{"formula": "Pd2NaS3", "sg": "P6_3mc", "case": "start: r²SCAN", "xc": "GW (G0W0 from r2SCAN)", "computed band gap [eV]": 1.71}
{"formula": "KLiSiS3", "sg": "P21/c", "xc": "DFT (r2SCAN)", "E_f [eV per atom]": -1.21}
{"formula": "OsCs2O4F2", "sg": "Cmc2_1", "xc": "DFT (r2SCAN)", "net magnetization [Bohr magnetons per atom]": 0.00}
{"formula": "Bi2FeHf6", "sg": "P-62m", "xc": "DFT (r2SCAN)", "transport spin polarization (negative if minority spins dominate) [%]": 34, "lowest plasma frequency ωp along any direction [eV]": 1.66, "intraband plasma frequency maximised over crystal directions [eV]": 4.40, "ρ0λ [10⁻¹⁶ Ω m²]": 21.1, "ρ0λ along the optimal transport axis [10⁻¹⁶ Ω m²]": 9.5, "resistivity–mean free path product along the least favorable axis [10⁻¹⁶ Ω m²]": 54.5}
{"formula": "AgAsS", "sg": "Pnma", "xc": "r2SCAN+D4", "density [g/cm^3]": 5.16, "formation energy with respect to competing phases [meV atom⁻¹]": 24}
{"formula": "Hf3AsSe3", "sg": "P6_3/m", "xc": "DFT-PBEsol", "lowest plasma frequency ωp along any direction [eV]": 1.76, "intraband plasma frequency maximised over crystal directions [eV]": 2.61, "square root of the Fermi-surface average of v_F² [10⁵ m/s]": 2.79, "ρ0λ [10⁻¹⁶ Ω m²]": 34.7, "ρ0λ along the optimal transport axis [10⁻¹⁶ Ω m²]": 20.2, "resistivity–mean free path product along the least favorable axis [10⁻¹⁶ Ω m²]": 54.4}
{"formula": "NaLa(SO4)2·H2O", "sg": "P3_121", "xc": "DFT (r2SCAN)", "density [g/cm^3]": 3.30, "formation energy with respect to competing phases [meV atom⁻¹]": -1, "cohesive energy of the solid [eV per atom]": 4.76}
{"formula": "CaLa2Te4", "sg": "I-42d", "xc": "r2SCAN+rVV10", "density [g/cm^3]": 6.13, "formation energy with respect to competing phases [meV atom⁻¹]": 19, "cohesive energy of the solid [eV per atom]": 4.83}
{"formula": "Fe2CuGe", "sg": "F-43m", "xc": "DFT (r2SCAN)", "maximum magnetic moment on an individual atom [μ_B]": 2.82, "saturation magnetic polarisation Js [T]": 0.00, "absolute spin polarisation at the Fermi level [%]": 0.0, "energy by which FM order is favored over the best competing order [meV per magnetic atom]": -14}
{"formula": "Sn4AsSe3", "sg": "Pm-3m", "xc": "DFT (r2SCAN)", "net magnetization [Bohr magnetons per atom]": 0.00}
{"formula": "ReTlO4", "sg": "Cmc2_1", "xc": "DFT (r2SCAN)", "density [g/cm^3]": 6.76, "formation energy with respect to competing phases [meV atom⁻¹]": 19, "cohesive energy of the solid [eV per atom]": 5.14, "lab value": "ReTlO4 (phase not stated): density 6.89 g/cm³"}
{"formula": "SnCuHoCl6", "sg": "R3", "xc": "DFT-PBEsol", "max. thickness-shear k² [%]": 4.1, "max. clamped-film piezoelectric constant e31,f [C/m2]": 0.22, "(e31,f²/ε)_max [GPa]": 0.4}
{"formula": "HfTe3", "sg": "P2_1/m", "xc": "rev-vdW-DF2", "net magnetization [Bohr magnetons per atom]": 0.00}
{"formula": "ScNiCu3Ag", "sg": "R3m", "xc": "PET-OMat, Reuss's bound at 300 K (on a structure that the potential relaxed and DFT didn't)", "KR (300 K, MLIP) [GPa]": 109}
{"formula": "Ga2GeO5", "sg": "C2/c", "xc": "DFT (r2SCAN)", "directionally averaged lattice thermal conductivity κl at room temperature for a monoisotopic composition (Peierls–Boltzmann equation, r2SCAN) [W/mK]": 7.30, "Γ_4ph/Γ_total of heat-carrying phonons at room temperature (r2SCAN, BTE) [%]": 8}
{"formula": "Ta2KO5", "sg": "Cmmm", "xc": "r2SCAN+rVV10, from the optical spectrum", "plasma frequency of the conduction electrons [eV]": 3.88}
{"formula": "Y3AsS2", "sg": "I4/mmm", "xc": "DFT (r2SCAN)", "atomic volume [Å³/atom]": 22.3}
{"formula": "Bi4PdCaNa2", "sg": "P4/nmm", "xc": "r2SCAN+rVV10", "E_f [eV per atom]": -0.49}
{"formula": "HgRaTeS", "sg": "Cmc2_1", "xc": "an optimally tuned hybrid with spin-orbit coupling", "computed band gap [eV]": 1.54}
{"formula": "Na2CdSnS4", "sg": "I-42m", "xc": "DFT (r2SCAN)", "ion-clamped dielectric constant": 4.11, "min ω_opt(Γ) [1/cm]": 62, "max. Gamma-point phonon frequency (incl. LO/TO splitting) [1/cm]": 370}
{"formula": "TiLi2O3", "sg": "Cmc2_1", "xc": "DFT (r2SCAN)", "maximum thickness-mode coupling k_t² for longitudinal bulk acoustic waves [%]": 10.1, "piezoelectric charge coefficient d33 along the direction of its maximum [pC/N]": 15.5, "piezoelectric coefficient e33 along the direction of its maximum [C/m2]": 0.89, "max. clamped-film piezoelectric constant e31,f [C/m2]": 0.87, "maximum piezoelectric voltage constant g33 [mV m/N]": 176.1, "(e31,f²/ε)_max [GPa]": 9.6}
{"formula": "ZrScB2", "sg": "R3m", "xc": "DFT (r2SCAN)", "computed band gap [eV]": 0.00}
{"formula": "D022 Al3Ta", "xc": "DFT-PBEsol", "ρph(300 K) along the most conductive axis [μΩ-cm]": 23.39, "ρ_max/ρ_min over crystal directions": 1.01, "electron-phonon resistivity at 77 K in the Ziman approximation [μΩ-cm]": 2.09, "temperature coefficient of the phonon-limited resistivity at room temperature [% per K]": 0.41, "electron momentum relaxation time at room temperature (Drude model) [fs]": 52.0, "DFT-PBEsol intraband plasma frequency [eV]": 2.00}
{"formula": "K2SiOTe2", "sg": "P2_1", "case": "wavelength: 1064", "xc": "crystal optics for second-harmonic generation (r2SCAN's bands, shifted to HSE06's gap)", "SHG walk-off angle (best PM direction, 1064 nm fundamental) [deg]": 2.9, "birefringence (λ = 1064 nm)": 0.254, "shortest wavelength generated by phase-matched frequency doubling [nm]": 387}
{"formula": "RhAlO3", "sg": "R-3", "xc": "DFT (r2SCAN)", "net magnetization [Bohr magnetons per atom]": 0.00}
{"formula": "SrICl", "sg": "Pnma", "case": "temperature: 300", "xc": "Boltzmann equation in PET-MAD, on a structure that the potential relaxed and DFT didn't", "mean phonon thermal conductivity κph at room temperature from the Peierls-Boltzmann equation with a learned interatomic potential [W/mK]": 0.93, "lattice thermal conductivity along the most conductive direction at room temperature from the Boltzmann transport equation with a machine-learned potential [W/mK]": 1.05, "lattice contribution to the thermal conductivity at room temperature, minimized over direction (Boltzmann equation, ML interatomic potential) [W/mK]": 0.86, "ratio of κL along the most conductive direction to that along the least conductive at room temperature (Boltzmann transport, ML interatomic potential)": 1.22, "direction-averaged LTC in the isotopically pure limit at room temperature (MLP-based phonon BTE) [W/mK]": 0.93, "avg. phonon linewidth/frequency (300 K, BTE, ML potential) [%]": 4.0}
{"formula": "Lu5SbTe4", "sg": "R-3m", "xc": "r2SCAN, for the best-conducting or the mean polarisation", "remark": "above a zero of ε1 at 1.89 eV that is too damped to count", "lowest plasmon resonance energy (max-conductivity or avg. polarization) [eV]": 16.92}
{"formula": "ScRe4Si2", "sg": "Cmmm", "xc": "DFT (r2SCAN)", "E_f [eV per atom]": -0.38}
{"formula": "AlAgLa", "sg": "I4_1md", "xc": "DFT-PBE", "density [g/cm^3]": 5.86, "formation energy with respect to competing phases [meV atom⁻¹]": 67, "cohesive energy of the solid [eV per atom]": 3.73, "density of states at the Fermi level [per eV per atom]": 1.04}
{"formula": "MgAuGa", "sg": "P-62m", "case": "wavelength: 633, thickness: 10", "xc": "PBEsol, for the best-conducting or the mean polarisation", "lowest plasmon resonance energy (max-conductivity or avg. polarization) [eV]": 11.09}
{"formula": "NbKSe2", "sg": "P-6m2", "xc": "r2SCAN+rVV10", "remark": "without LO-TO splitting", "highest optical phonon frequency at Γ [1/cm]": 307}
{"formula": "MoRb2Se4", "sg": "Pnma", "xc": "an optimally tuned hybrid with spin-orbit coupling", "computed band gap [eV]": 2.02}